Computed values

defect chalcopyrite CdGa2Se4, neutral Ga_Cd, 35-atom supercell at +3% equibiaxial strain parallel to (001), pure elements as reservoirs | r2SCAN (remark: doubtful: it includes the strain energy of another functional's geometry) | defect formation enthalpy ΔH_f: 1.34 eV
SnGe7Si4 (P3m1), neutral Si vacancy (site 3 of 4), 48-atom cell, from the pure elements | PBEsol | defect formation enthalpy ΔH_f: 1.51 eV
Si6C5Ge (Pmm2, No. 25), neutral Va_C (site 1 of 3), 48-atom simulation cell, with respect to the elemental phases | PBEsol | defect formation enthalpy ΔH_f: 3.07 eV
Al13Os4 (P-1), neutral Os-on-Al antisite (site 5 of 7), 34-atom cell, Os-rich | PBE | defect formation enthalpy ΔH_f: 0.71 eV
tetragonal PbTiO3, neutral Li_i, 30-atom simulation cell, with respect to the elemental phases | PBEsol | defect formation enthalpy ΔH_f: -0.07 eV
In4TeSeS2, neutral Te-on-S antisite (site 1 of 2) in a sheet, 32-atom cell, from the pure elements | SevenNet-0 (machine-learned potential) | defect formation enthalpy ΔH_f: 0.24 eV
La3CuGeSe7 (P63, No. 173), neutral Cu_i, 24-atom simulation cell, with respect to the elemental phases | vdW-DF-C09 (remark: doubtful: it includes the strain energy of another functional's geometry) | defect formation enthalpy ΔH_f: 1.40 eV
WMoSeTe3 (P3m1, No. 156), neutral Va_Te (site 1 of 3), 24-atom simulation cell, with respect to the elemental phases | rev-vdW-DF2 | defect formation enthalpy ΔH_f: 2.53 eV